Relaxed structures from a DFT study of C on In's site at the P core of the 90° Shockley partial in InP (F-43m)

They can include metastable forms and reference structures, such as a clean host or a free molecule. Learned potentials proposed many of the starting structures, and made any amorphous part.

The defect in the dipole's cell (CIn287P288, charge +1), relaxed in r2SCAN:
576
Lattice="20.4103 -20.5032 0.021 22.9027 20.5032 -0.0398 0 0 16.707" pbc="T T T"
P 11.455 -10.657 0.023
P 21.12 -7.834 0.001
P 28.3 -7.263 0.001
In 23.494 -6.553 -0.001
In 8.952 -6.358 0.016
In 30.704 -6.429 0.023
P 23.654 -3.957 -0.005
P 30.78 -3.864 0.009
P 37.69 -3.933 0
P 8.85 -3.803 0.014
In 3.962 -2.972 0.006
In 18.944 -3.029 -0.003
P 19.374 -0.494 -0.008
In 1.104 0.424 0.002
In 8.179 0.41 0.033
P 22.076 2.972 -0.011
P 36.922 2.982 -0.006
In 17.379 3.883 -0.006
In 24.491 3.86 -0.013
P 17.441 6.429 0.004
P 24.604 6.415 -0.006
P 31.899 6.365 0.039
In 19.832 7.273 -0.005
In 27.024 7.267 0
In 34.323 7.262 -0.007
P 12.632 9.79 -0.014
P 19.839 9.826 0.003
P 27.062 9.829 -0.006
In 15.032 10.618 0.032
In 22.235 10.69 -0.01
In 29.483 10.69 0.008
P 22.182 13.249 -0.015
P 29.442 13.253 -0.015
In 17.388 14.02 -0.003
In 24.586 14.107 -0.021
In 19.636 17.492 -0.031
P 3.531 -0.43 0.065
In 31.873 3.784 0.112
P 15.001 13.169 0.088
In 14.542 0.592 0.195
In 33.185 -3.086 0.287
P 33.934 -0.612 0.898
In 12.051 0.597 1.464
P 22.027 -10.495 1.634
P 36.008 -0.619 1.735
P 12.753 -3.711 1.928
In 22.255 -13.141 1.985
P 15.165 -10.665 2.05
In 24.566 -9.795 1.979
In 19.972 -6.565 2.048
In 12.673 -6.287 2.029
P 20.134 -3.976 2.048
P 22.955 -0.464 2.048
P 30.054 -0.496 2.007
In 25.392 0.433 1.985
In 40.845 0.452 2.037
P 11.42 3.041 2.013
In 6.753 3.899 2.031
In 13.784 3.94 2.047
In 9.062 7.281 2.028
P 22.837 20.062 2.048
P 17.626 -17.496 2.09
In 20.036 -16.655 2.094
P 19.907 -14.093 2.104
P 27.077 -14.056 2.071
In 15.067 -13.242 2.088
P 29.428 -10.679 2.08
In 31.845 -9.901 2.092
In 10.238 -9.754 2.114
In 17.623 -9.793 2.052
P 31.839 -7.362 2.093
P 17.515 -7.25 2.09
P 24.714 -7.262 2.096
P 10.236 -7.168 2.103
In 27.122 -6.416 2.081
P 27.221 -3.863 2.077
P 5.22 -3.809 2.107
In 36.514 -3.137 2.1
In 22.527 -3.007 2.064
In 29.62 -3.036 2.092
In 7.643 -2.905 2.142
In 15.278 -2.925 2.058
P 15.905 -0.442 2.117
In 4.776 0.442 2.133
In 18.286 0.399 2.104
P 4.384 2.995 2.074
P 18.511 2.958 2.081
P 25.714 2.982 2.059
In 35.562 3.738 2.076
In 20.901 3.841 2.082
In 28.168 3.825 2.07
P 35.542 6.338 2.063
P 21.007 6.4 2.085
P 28.253 6.394 2.08
P 13.835 6.474 2.082
In 30.687 7.246 2.13
In 16.245 7.252 2.094
In 23.406 7.276 2.084
P 16.237 9.799 2.117
P 23.438 9.836 2.082
P 30.726 9.828 2.095
In 18.63 10.654 2.094
In 25.85 10.699 2.081
P 18.582 13.209 2.095
P 25.812 13.262 2.072
In 20.969 14.082 2.076
In 28.228 14.133 2.077
P 20.835 16.641 2.058
In 23.222 17.512 2.051
In 34.224 -6.542 2.222
P 33.049 2.892 2.247
P 7.23 -0.365 2.252
P 34.166 -4.001 2.408
In 32.359 0.421 2.65
P 12.317 -0.413 3.857
In 21.056 -9.808 4.046
In 28.835 0.434 4.038
In 37.08 0.425 3.991
P 23.448 -14.009 4.107
P 25.734 -10.679 4.099
In 28.167 -9.869 4.134
In 13.904 -9.762 4.139
P 13.872 -7.18 4.144
In 18.93 -3.04 4.141
In 11.643 -2.877 4.089
P 26.451 -0.437 4.13
P 39.561 -0.436 4.053
P 14.919 2.972 4.121
P 7.867 3.114 4.145
In 39.285 3.836 4.133
In 10.26 3.943 4.111
P 10.246 6.486 4.122
P 24.436 16.652 4.143
In 19.634 17.524 4.133
P 21.224 -17.507 4.183
In 23.6 -16.593 4.153
P 16.274 -14.106 4.18
In 18.689 -13.259 4.191
In 25.869 -13.23 4.153
P 11.476 -10.668 4.178
P 18.68 -10.701 4.181
P 21.155 -7.274 4.18
P 28.231 -7.33 4.171
In 30.65 -6.597 4.185
In 16.314 -6.363 4.188
In 23.553 -6.391 4.184
In 9.031 -6.227 4.194
P 30.633 -4.072 4.164
P 37.7 -3.907 4.203
P 16.444 -3.808 4.18
P 23.69 -3.844 4.167
P 9.065 -3.619 4.201
In 3.937 -2.984 4.187
In 26.094 -2.98 4.165
P 19.382 -0.497 4.212
P 3.534 -0.438 4.175
In 1.133 0.441 4.151
In 14.715 0.401 4.194
In 21.801 0.412 4.165
P 22.094 2.967 4.159
P 29.366 2.953 4.181
P 36.849 2.971 4.15
In 17.314 3.814 4.162
In 24.508 3.85 4.15
P 17.408 6.375 4.182
P 24.622 6.414 4.163
P 31.898 6.361 4.238
In 19.803 7.24 4.173
In 34.33 7.248 4.157
In 12.647 7.285 4.171
In 27.041 7.283 4.164
P 12.624 9.826 4.179
P 19.824 9.798 4.179
P 27.09 9.853 4.164
In 15.04 10.604 4.215
In 22.221 10.672 4.172
In 29.513 10.739 4.174
P 22.173 13.232 4.164
P 29.512 13.322 4.159
In 17.39 14.038 4.189
In 24.575 14.094 4.158
In 31.86 3.78 4.328
P 15.021 13.146 4.265
In 8.354 0.595 4.382
In 32.923 -3.129 4.486
P 32.255 -0.637 5.126
In 10.839 0.595 5.652
P 30.177 -0.63 5.949
P 36.12 -0.507 6.136
In 40.814 0.428 6.147
P 22.241 -10.672 6.188
P 29.384 -10.67 6.236
In 24.644 -9.827 6.243
In 29.585 -3.123 6.239
In 25.365 0.464 6.247
P 18.494 2.943 6.246
P 4.351 3.033 6.237
P 11.421 3.045 6.178
In 20.896 3.825 6.243
In 13.816 3.855 6.225
In 28.137 3.861 6.243
P 13.825 6.413 6.244
In 9.04 7.286 6.213
P 25.805 13.245 6.244
In 20.968 14.089 6.249
In 28.219 14.112 6.243
P 20.83 16.651 6.225
In 23.218 17.525 6.227
P 22.846 20.078 6.192
P 17.594 -17.521 6.263
In 20.009 -16.664 6.27
P 19.898 -14.106 6.274
P 27.047 -14.042 6.26
In 15.072 -13.224 6.27
In 22.296 -13.229 6.252
P 15.066 -10.657 6.254
In 31.806 -9.882 6.278
In 10.249 -9.76 6.269
In 17.484 -9.811 6.271
P 17.534 -7.258 6.257
P 24.707 -7.275 6.266
P 31.83 -7.341 6.297
P 10.239 -7.173 6.276
In 19.954 -6.414 6.27
In 27.107 -6.443 6.267
In 12.678 -6.297 6.261
P 20.117 -3.866 6.254
P 27.191 -3.893 6.262
P 5.201 -3.835 6.266
P 12.75 -3.714 6.266
In 36.501 -3.057 6.275
In 22.534 -2.976 6.26
In 7.609 -2.906 6.266
In 15.258 -2.915 6.295
P 6.979 -0.415 6.315
P 22.961 -0.441 6.261
In 18.139 0.392 6.291
In 4.612 0.462 6.288
P 25.697 3.007 6.253
In 35.637 3.845 6.279
In 6.737 3.907 6.251
P 21.005 6.388 6.256
P 28.245 6.421 6.26
P 35.56 6.406 6.254
In 16.227 7.229 6.275
In 23.407 7.262 6.25
In 30.677 7.274 6.302
P 16.228 9.781 6.303
P 23.439 9.824 6.256
P 30.728 9.847 6.264
In 18.624 10.637 6.269
In 25.852 10.684 6.254
P 18.588 13.192 6.267
In 34.226 -6.539 6.366
P 15.668 -0.383 6.412
P 33.22 2.94 6.431
P 34.183 -3.993 6.484
In 33.843 0.463 6.823
P 10.566 -0.43 8.028
In 29.135 0.44 8.192
In 37.356 0.398 8.17
In 25.873 -13.19 8.346
P 25.829 -10.642 8.349
In 28.243 -9.819 8.346
P 13.9 -7.229 8.328
In 16.335 -6.394 8.35
P 16.49 -3.845 8.345
P 23.701 -3.836 8.349
In 18.936 -2.998 8.35
In 26.106 -2.952 8.343
In 11.275 -2.898 8.259
P 19.375 -0.469 8.346
P 39.741 -0.459 8.28
P 26.648 -0.428 8.261
In 21.775 0.437 8.33
P 36.873 2.932 8.347
P 7.907 3.002 8.323
P 22.079 2.984 8.343
P 29.396 2.981 8.311
P 15.003 3.099 8.333
In 39.285 3.847 8.325
In 10.274 3.904 8.274
In 17.389 3.865 8.348
In 24.495 3.867 8.34
P 24.609 6.422 8.347
P 10.223 6.454 8.3
In 12.633 7.249 8.325
In 19.835 7.268 8.349
In 34.312 7.255 8.347
P 12.6 9.792 8.339
P 27.072 9.832 8.348
In 22.237 10.689 8.344
P 22.184 13.25 8.338
P 29.448 13.253 8.339
In 17.382 14.014 8.35
In 24.588 14.111 8.332
P 24.456 16.671 8.315
In 19.632 17.486 8.322
P 21.21 -17.517 8.357
In 23.599 -16.633 8.362
P 16.276 -14.096 8.362
P 23.483 -14.069 8.357
In 18.692 -13.246 8.361
P 11.431 -10.664 8.376
P 18.68 -10.685 8.358
In 13.852 -9.796 8.353
In 21.088 -9.828 8.356
P 21.148 -7.272 8.355
P 28.295 -7.265 8.354
In 8.957 -6.359 8.37
In 23.551 -6.391 8.353
In 30.696 -6.432 8.376
P 30.779 -3.866 8.363
P 37.685 -3.938 8.353
P 8.854 -3.802 8.368
In 3.964 -2.956 8.36
P 3.534 -0.411 8.417
In 1.103 0.431 8.355
In 8.175 0.422 8.387
P 17.446 6.415 8.357
P 31.89 6.365 8.392
In 27.03 7.271 8.353
P 19.841 9.822 8.357
In 15.009 10.612 8.385
In 29.497 10.69 8.361
P 14.994 13.164 8.441
In 14.55 0.586 8.547
In 31.871 3.785 8.465
In 33.183 -3.092 8.641
P 33.93 -0.619 9.256
In 12.054 0.598 9.811
P 36.003 -0.634 10.098
P 12.762 -3.716 10.284
In 25.394 0.45 10.345
P 17.618 -17.51 10.441
In 20.025 -16.65 10.445
P 19.908 -14.096 10.442
P 27.047 -14.037 10.432
In 17.468 -9.821 10.442
P 31.83 -7.365 10.448
P 24.721 -7.266 10.435
In 19.944 -6.414 10.436
In 27.119 -6.415 10.436
In 12.679 -6.294 10.386
P 27.228 -3.86 10.428
In 22.528 -2.967 10.431
In 29.625 -3.036 10.449
In 15.289 -2.929 10.416
P 30.053 -0.496 10.36
P 22.954 -0.431 10.413
In 40.843 0.443 10.393
P 18.517 2.947 10.444
P 4.36 3.027 10.446
P 11.418 3.043 10.358
P 25.716 2.995 10.417
In 35.544 3.722 10.434
In 20.904 3.838 10.441
In 28.171 3.831 10.428
In 6.736 3.916 10.39
In 13.784 3.94 10.395
P 35.511 6.32 10.424
P 21.01 6.398 10.441
P 28.255 6.398 10.437
P 13.832 6.474 10.428
In 16.244 7.247 10.441
In 9.038 7.291 10.388
In 23.409 7.276 10.439
P 23.442 9.836 10.435
In 18.626 10.652 10.444
In 25.855 10.699 10.434
P 18.58 13.207 10.447
P 25.814 13.262 10.424
In 20.967 14.081 10.429
In 28.23 14.134 10.428
P 20.834 16.64 10.412
In 23.221 17.513 10.403
P 22.838 20.062 10.401
In 15.03 -13.268 10.451
In 22.304 -13.218 10.46
P 15.05 -10.688 10.45
P 22.25 -10.664 10.52
P 29.383 -10.67 10.454
In 31.812 -9.904 10.451
In 10.248 -9.756 10.483
In 24.654 -9.818 10.457
P 17.522 -7.26 10.451
P 10.24 -7.169 10.459
P 20.11 -3.861 10.451
P 5.221 -3.806 10.457
In 36.509 -3.149 10.457
In 7.642 -2.899 10.492
P 15.909 -0.445 10.474
In 18.294 0.384 10.479
In 4.769 0.467 10.492
In 30.69 7.247 10.489
P 16.232 9.795 10.462
P 30.733 9.829 10.456
In 34.216 -6.55 10.576
P 7.223 -0.358 10.604
P 33.036 2.885 10.604
P 34.159 -4.009 10.763
In 32.355 0.417 11.006
P 12.317 -0.412 12.205
In 37.082 0.426 12.345
In 11.643 -2.877 12.439
P 39.561 -0.436 12.413
In 28.835 0.435 12.392
P 21.223 -17.507 12.533
P 16.274 -14.106 12.533
In 18.689 -13.259 12.52
In 25.869 -13.229 12.543
P 18.68 -10.7 12.528
P 21.154 -7.273 12.521
P 28.232 -7.33 12.53
P 13.872 -7.181 12.511
In 30.65 -6.597 12.543
In 16.314 -6.363 12.53
In 23.553 -6.391 12.511
In 9.031 -6.226 12.547
P 30.633 -4.072 12.523
P 23.69 -3.844 12.519
In 3.937 -2.984 12.536
In 26.094 -2.979 12.511
P 3.533 -0.438 12.527
P 26.45 -0.436 12.484
In 1.132 0.441 12.505
In 14.714 0.401 12.547
In 21.8 0.413 12.541
P 14.92 2.972 12.47
P 22.093 2.967 12.524
P 29.367 2.953 12.538
P 36.849 2.972 12.503
P 7.868 3.114 12.49
In 17.315 3.813 12.516
In 39.286 3.836 12.481
In 10.262 3.942 12.458
In 24.508 3.85 12.512
P 17.408 6.375 12.531
P 24.622 6.414 12.52
P 10.246 6.485 12.466
In 19.803 7.24 12.525
In 34.331 7.248 12.525
In 12.647 7.285 12.518
In 27.041 7.283 12.521
P 12.624 9.826 12.523
P 19.824 9.798 12.528
P 27.09 9.853 12.519
In 22.221 10.673 12.523
In 29.514 10.739 12.53
P 22.173 13.232 12.516
P 29.512 13.321 12.512
In 17.389 14.039 12.542
In 24.575 14.094 12.51
P 24.436 16.651 12.495
In 19.634 17.524 12.488
In 23.599 -16.592 12.568
P 23.448 -14.008 12.605
P 11.476 -10.667 12.566
P 25.736 -10.679 12.601
In 28.168 -9.87 12.557
In 13.905 -9.762 12.56
P 37.699 -3.906 12.56
P 16.444 -3.808 12.551
P 9.064 -3.619 12.55
In 18.931 -3.041 12.57
P 19.381 -0.497 12.61
P 31.899 6.361 12.601
In 15.04 10.603 12.561
P 15.021 13.145 12.616
In 21.056 -9.807 12.66
In 8.354 0.595 12.73
In 31.862 3.781 12.688
In 32.922 -3.13 12.844
P 32.253 -0.637 13.484
In 10.84 0.594 14.002
P 30.173 -0.632 14.303
P 36.129 -0.491 14.5
In 40.816 0.437 14.504
P 11.426 3.043 14.525
P 22.845 20.078 14.545
P 17.602 -17.507 14.615
In 20.019 -16.668 14.621
P 19.897 -14.102 14.613
P 27.077 -14.062 14.621
In 15.108 -13.201 14.632
P 29.43 -10.68 14.61
In 31.841 -9.879 14.638
In 10.24 -9.758 14.638
P 24.701 -7.272 14.605
P 10.235 -7.171 14.632
P 17.528 -7.248 14.617
In 27.111 -6.445 14.622
In 12.672 -6.29 14.617
P 27.184 -3.898 14.612
P 5.199 -3.838 14.616
P 12.742 -3.709 14.622
In 29.579 -3.123 14.596
In 22.533 -3.015 14.626
In 36.506 -3.044 14.633
In 7.61 -2.912 14.617
P 22.961 -0.474 14.625
In 4.617 0.436 14.647
In 25.363 0.449 14.606
P 4.374 3.001 14.608
P 18.488 2.952 14.609
P 25.696 2.994 14.61
In 20.891 3.827 14.604
In 6.755 3.89 14.609
In 13.819 3.856 14.574
In 28.134 3.856 14.6
In 35.654 3.86 14.636
P 13.829 6.413 14.59
P 21.001 6.39 14.612
P 28.242 6.417 14.617
P 35.591 6.423 14.615
In 16.229 7.234 14.622
In 9.064 7.275 14.572
In 23.404 7.262 14.605
P 16.233 9.786 14.649
P 23.435 9.824 14.609
P 30.721 9.847 14.626
In 18.629 10.64 14.618
In 25.848 10.683 14.606
P 18.59 13.194 14.62
P 25.803 13.244 14.597
In 20.969 14.09 14.602
In 28.217 14.11 14.594
P 20.831 16.652 14.579
In 23.219 17.524 14.58
In 22.246 -13.15 14.728
P 15.182 -10.636 14.655
In 17.639 -9.785 14.66
In 24.559 -9.803 14.72
P 31.839 -7.338 14.652
In 19.982 -6.564 14.658
In 34.235 -6.533 14.72
P 20.141 -3.98 14.658
In 15.247 -2.91 14.653
P 6.985 -0.423 14.666
In 18.128 0.404 14.665
In 30.674 7.273 14.662
P 34.19 -3.987 14.839
P 15.659 -0.378 14.77
P 33.235 2.95 14.787
P 22.02 -10.502 15.074
In 33.845 0.469 15.173
P 10.57 -0.429 16.38
In 29.121 0.426 16.547
In 37.37 0.435 16.525
In 11.268 -2.896 16.612
P 26.633 -0.47 16.615
P 39.744 -0.451 16.634
In 10.29 3.894 16.627
P 21.215 -17.519 16.711
In 23.61 -16.662 16.716
P 23.518 -14.092 16.711
P 16.38 -13.995 16.716
In 25.906 -13.209 16.699
In 18.833 -13.141 16.714
P 25.873 -10.66 16.702
P 19.215 -10.49 16.711
In 13.885 -9.792 16.706
C 21.098 -9.828 16.709
In 28.28 -9.814 16.699
P 13.895 -7.224 16.681
In 16.323 -6.383 16.703
P 16.486 -3.839 16.699
In 26.066 -3.01 16.696
In 21.772 0.423 16.683
P 7.927 2.987 16.676
P 29.396 2.971 16.664
P 14.998 3.104 16.687
In 39.34 3.919 16.678
P 10.248 6.443 16.654
In 12.652 7.247 16.679
P 24.453 16.666 16.669
